Simulation summary

Formula	Space group	System	Functional	Work function [eV]
RuRh<sub>3</sub>	No. 139	(1 0 0) surface plane, 3.8 Å slab	DFT (r2SCAN)	4.96
CuP2	P21/c	(001) surface, 3.4 Å film	PBEsol+D3(BJ)	5.26
Ti<sub>5</sub>Pt<sub>4</sub>Pd	No. 123	(1 1 0) surface plane, 7.9 Å slab	hybrid DFT (HSE06)	4.07
CaCuAs	No. 187	(11-20) surface plane, 6.1 Å slab	r2SCAN+rVV10	3.77